Calculated properties

1. α-quartz SiO2(0001) with 9.7 geminal silanols per nm², then modified (added HF: 0.7 per nm²), recoil ejection of F from the surface, 1.44 nm² slab at 0 K, F launched along the outward normal from 2.44 Å below the top atom, 1 bond to substrate Si: PBEsol on r2SCAN geometries (remark: not checked against measurements) energy to remove a neutral F atom to infinity without relaxation 7.37 eV
2. free-standing (101) slab of polar orthorhombic (Pca21) Hf0.5Zr0.5O2 with 8 cation layers, 1 OH⁻ attached to the positive polar surface and 1 H⁺ to the negative one per 74 Å², 1×2 in-plane supercell, polar c axis, Hf planes alternating with Zr planes: r2SCAN+rVV10 (remark: not checked against measurements) separation of cation layers 1 and 2 (layer 1 at the face with positive polarization charge) 1.525 Å, separation of cation layers 2 and 3 (layer 1 at the face with positive polarization charge) 1.950 Å, separation of cation layers 3 and 4 (layer 1 at the face with positive polarization charge) 1.811 Å, separation of cation layers 4 and 5 (layer 1 at the face with positive polarization charge) 1.829 Å, separation of cation layers 5 and 6 (layer 1 at the face with positive polarization charge) 1.806 Å, separation of cation layers 6 and 7 (layer 1 at the face with positive polarization charge) 1.931 Å
3. gaseous NiCp⁺, triplet, cation of: (cyclopentadienyl)nickel: ωB97M-V//ωB97X-D3(BJ) (remark: the singlet is spin-contaminated, so the true gap is probably about twice this) ΔE_elec(singlet − triplet) 0.37 eV
4. monoclinic (P21/c) HfO2 with Gd on 12.5% of the cation sites and compensating vacancies on 3.12% of the O sites, stress-free, one quasi-random Hf28Gd4O62 cell: HSE06 on r2SCAN+rVV10 geometries (remark: not checked against measurements) ΔE relative to the polar Pca2_1 phase -39.7 meV per formula unit
5. electron-impact cracking of BiH3 gas to BiH2⁺ + H + 2e⁻: r2SCAN-D4//ωB97X-D3(BJ) (remark: not checked against measurements) thermochemical threshold at 0 K 10.80 eV
6. CH2CH adsorbate on Ru(10-15): rev-vdW-DF2 total net Bader charge summed over the adsorbate atoms -0.65 e, change in work function due to adsorption of one adsorbate per 1.35 nm² -0.20 eV, wavenumber of the stiffest harmonic adsorbate mode 2907 cm^-1
7. gas-phase reaction e + SeBr(NH2) → NH2⁺ + SeBr + 2e: CCSD(T)//ωB97X-D3(BJ) (remark: not checked against measurements) thermochemical threshold at 0 K 13.64 eV
8. N2 interstitial in amorphous In-Zn oxide with a cation ratio of In:Zn = 1:5, at a site beside a void where it rests at charge 0 as an N2 molecule, with N bonded to Zn at 2.26 Å, and N bonded to Zn at 2.44 Å, Fermi level at the conduction band minimum, against N2 gas: DFT-HSE06 (remark: a learned potential made the glass; not checked against measurements; without dispersion; one site in one model; includes a lasting rearrangement of the glass) formation energy of the defect in the 0 charge state 1.70 eV
9. low-density amorphous InGaZnO4 (4.75 g/cm³), O atom (bonded to 1 In and 1 Ga; to 2 In and 1 Ga without the defect; 1.73 Å from the defect) at interstitial H (charge -1; as a hydroxyl; nearest metals Zn at 2.5 Å, In at 2.7 Å, In at 2.7 Å, Ga at 2.9 Å and Ga at 3.6 Å): DFT-r2SCAN (remark: not checked against measurements; a learned potential made the glass; it may ionize in a larger cell; metals trap two of the electrons, and in HSE06 such forms are almost never as stable as charge +1; without the cell's charged background, about 0.2 eV higher per unit of positive charge; with the core hole its sign may differ) initial-state oxygen 1s core-electron binding energy minus its mean value in the film without defects -0.63 eV, initial-state O 1s core-level binding energy shift relative to the same atom in the defect-free structure -0.75 eV
10. isolated neutral Cl–V diatomic system, spin-polarized (unrestricted), lowest state found: scalar-relativistic r2SCAN net number of unpaired spins at a separation of 0.5 Å 2, net number of unpaired spins at a separation of 0.6 Å 2, net number of unpaired spins at a separation of 0.7 Å 2, net number of unpaired spins at a separation of 0.8 Å 4, net number of unpaired spins at a separation of 0.9 Å 4, net number of unpaired spins at a separation of 1 Å 4
11. dissociative electron capture by gaseous GeH2(CO) to form the GeH2⁻ anion and neutral CO: ωB97M-V//ωB97X-D3(BJ) (remark: not checked against measurements) thermochemical threshold at 0 K -0.40 eV
12. gas-phase reaction Bi(OEt)3 → Bi(OH)(OEt)2 + C2H4: transition-state theory on ωB97M-V//PBE0-D3(BJ) (remark: not checked against measurements) decadic logarithm of k∞ in s⁻¹ at a temperature of 200 °C -14.6, decadic logarithm of k∞ in s⁻¹ at a temperature of 300 °C -9.7, decadic logarithm of k∞ in s⁻¹ at a temperature of 400 °C -6.2
13. complex formation in water (C6H4NO2⁻ + [Ru(H2O)6]³⁺ ⇌ [Ru(C6H4NO2)(H2O)4]²⁺ + 2 H2O), ligand, in any protonation state: picolinate: LC-ωPBE-D3(BJ)/SMD//B3LYP-D4 with no outer waters (remark: the same calculation in ωB97M-V/SMD missed its lab check; the method's mean absolute error on like measurements is 8.8 log units) log₁₀ K_bind (25 °C) 28.7
14. rock salt Ga0.75Sc0.25N with compensating vacancies on 4.17% of the cation sites and compensating vacancies on 4.17% of the N sites, fully relaxed Ga34Sc12N46 supercell, one special quasi-random structure: r2SCAN+rVV10 mean net Bader charge of Ga 1.68 e, mean net Bader charge of Sc 1.93 e, mean net Bader charge of N -1.74 e
15. otherwise H-saturated Si(001)(2×1), reaction H2O(g) → OH* + H* (dissociative adsorption) at the two atoms of one dimer (bare Si and bare Si), surface supercell of 2.36 nm²: RPBE//r2SCAN+rVV10 (remark: not checked against measurements) E_ads of the unreacted molecule (negative = bound) -0.35 eV, reaction energy relative to the separated reactants -2.22 eV
16. NiAl (Pm-3m), self-supporting film (orientation (111), thickness 0.74 nm), conduction along [1-21] at 300 K, ordered array of 7.1 hydrogen adatoms per nm² on the upper face of 9 atomic layers ending in aluminum on both sides: DFT-r2SCAN (remark: not checked against measurements) ballistic conductance per unit width G/W 6.89 G₀/nm, ballistic conductance normalised to cross-sectional area 0.718 ×10¹⁵ S/m², ballistic G/A as a fraction of the bulk value 0.686, σ/σ_bulk (same constant τ) 0.575, ballistic conductance relative to the clean film along the same crystal direction 0.760
17. gaseous Si(NH2)(OMe)3, name: aminotrimethoxysilane: r2SCAN-D4//ωB97X-D3(BJ) (remark: not checked against measurements) ionisation energy (vertical) 9.08 eV, adiabatic ionisation potential (AIP) 8.62 eV
18. SiO2 (amorphous, Si:OH = 6:1, model formula Si36O75H6), reaction Si-OH + NH3 → Si-NH2 + H2O of one molecule with one Si-OH bond, scission of one typical 1.61 Å bond, first shell of attacked Si: 4 O, of departing O: 1 H + 1 Si, O-centered angle involving this bond 125°: r2SCAN on r2SCAN+rVV10 geometries (remark: barely checked against measurements; the glass is a bond-switching model; probably about 0.2 eV too low, to judge by coupled cluster on molecules) E(TS) − E(free molecule) − E(empty glass) 1.47 eV, transition-state energy above the molecule's lowest state beside the bond 1.39 eV
19. the Y adatom on Y-terminated CrB-type YSi(010), ideal cut, lowest-energy termination: DFT-PBEsol (remark: the same calculation in r2SCAN missed its lab check on pure metals' adatoms; this ideal face wouldn't be stable in equilibrium) migration barrier along [001] 0.55 eV, activation energy for diffusion along [001] (formation + migration), stoichiometric crystal at 300 °C 3.18 eV, hopping barrier across [001] 1.15 eV, E_f + Em, diffusion ⊥ [001], stoichiometric, 300 °C 3.78 eV
20. ZnO, Ta_{Zn} defect, BTE-RTA, T = 300 K, q = +3, n_def = 1e20 cm⁻³, carrier-phonon scattering not included: r2SCAN + T-matrix and Boltzmann transport (remark: this method missed its lab check on dopants that give free carriers; the defect's scattering is probably a little low) frequency below which phonons carry 50% of the heat 2.2 THz, MFP below which phonons contribute 50% of the lattice thermal conductivity 31 nm
21. reaction GeH2(CO)(g) + e⁻ → GeH(CO)⁻(g) + H(g): r2SCAN-D4//ωB97X-D3(BJ) (remark: not checked against measurements) thermochemical threshold at 0 K 1.23 eV
22. an isolated pair of neutral Li and Ca atoms, lowest electronic state found, relative to the separate atoms: scalar-relativistic ωB97M-V (remark: not checked against measurements) interaction energy at a separation of 0.3 Å 672.6 eV, interaction energy at a separation of 0.35 Å 471.2 eV, interaction energy at a separation of 0.4 Å 338.8 eV, interaction energy at a separation of 0.45 Å 250.3 eV, interaction energy at a separation of 0.5 Å 190.2 eV, interaction energy at a separation of 0.6 Å 119.1 eV
23. monoclinic HfO2, In_{Hf}–v_{O} complex, charge +2, spin 1/2, on the O site with 3 Hf at a mean 2.08 Å, about C1 symmetry, nucleus: Hf with 7 O at 2.04 to 2.26 Å, 4.56 Å from the atom with the most spin: DFT-HSE06 (remark: the isotropic part lacks core polarization) ¹⁷⁷Hf HFC principal value Aii (lowest in magnitude) 0.78 MHz, principal component of A(¹⁷⁷Hf) with the second-largest magnitude 0.84 MHz, principal component of A(¹⁷⁷Hf) with the largest absolute value 5.32 MHz
24. added Cu atom in a-Ta2O5, EF = Eg/2 above the VBM: DD-PBE0 on r2SCAN geometries (remark: not checked against measurements; a learned potential made the glass) most stable charge state 2 e